compound, space group, theory, hole effective mass (harmonic mean over directions) [m_e]
Zr₂MgCaO₆, Pmn2₁, mBJ, 1.134
C2H6N10S2, P-1, r²SCAN-L, 1.661